Simulation summary

[r2SCAN+rVV10] Br₂Cl₄K₂Pd in I4/mmm: electron mass m* in the basal (ab) plane = 0.63 m_0, electron effective mass along the c axis = 0.43 m_0